## Fe5Co6Al (Immm), (001) surface, 11.9 Å film
r2SCAN results
density of states within about 0.2 eV of the Fermi energy: 0.377 states/eV per atom
spin polarization ratio near the Fermi energy: -15.89 %
largest local magnetic moment (spin contribution): 3.161 μ_B

## MnFeB8 (P2/m)
HSE06 results
theoretical band gap Eg: 0.0 eV

## tetragonal GeLa8Se7 (I4/mmm), neutral H_i, 32-atom cell, from the pure elements
r2SCAN results
energy of formation: -0.1 eV

## SrMg6La5 (C2/m), neutral Mg vacancy (next to 6 La, 6 Mg and 2 Sr), 24-atom cell, from the pure elements
HSE06 results
remark: doubtful: it includes the strain energy of another functional's geometry
energy of formation: 1.2 eV